{"formula": "Ni₂PdHfGe₂", "sg": "P4mm, #99", "case": "+3% biaxial strain parallel to (001)", "xc": "vdW-DF2", "density of states within about 0.2 eV of the Fermi energy [states/eV per atom]": 0.898}